| compound | space group | method | result |
|---|---|---|---|
| GaNi₂La | Pmma | DFT-r2SCAN | reflectivity at 450 nm 51 %; reflectivity at 550 nm 53 %; reflectivity at 633 nm 54 %; reflectivity at 650 nm 55 % |
| glaserite-type V₂YbK₃O₈ | - | DFT-r2SCAN | local magnetic moment on Yb 0.94 Bohr magnetons |
| Mg₃IO₆ | R-3 | DFT-r2SCAN | effective mass of conduction electrons within the a–b plane 1.7 m0; me*[001] 1.3 m0 |
| C₇H₇CaNO₆ | C2/c | r2SCAN with spin–orbit coupling | spin-splitting energy ΔE (VB) 0.00 meV; coefficient α of the SOC-induced valence-band spin splitting 0.00 eV Å; conduction band spin-splitting energy 0.00 meV; conduction band spin splitting parameter αc 0.00 eV Å |
| BiPbKCl₆ | P-31c | r2SCAN+rVV10 | effective mass of conduction electrons within the a–b plane 0.68 m0; me*[001] 2.0 m0 |
| ScNiC2 | P4/nmm | DFT-r2SCAN | interband imaginary permittivity ε″ at 3 eV 11; interband imaginary permittivity ε″ at 5 eV 6.0 |
| ordered Rb₁.₅Li₀.₅NpS₃ | C2/m | r2SCAN+rVV10 | nearest-neighbour Np–S distance 2.71 Å; nearest-neighbour Li–S distance 2.81 Å; nearest-neighbour Rb–S distance 3.25 Å |
| Mg₃Ag₂Br₈ | C2/m | r2SCAN+rVV10 | m*h,b 0.97 m0; hole band mass in a direction inclined at 2° to [001] 3.9 m0; valence-band hole effective mass at an angle of 2° to the reciprocal axis a* 12 m0 |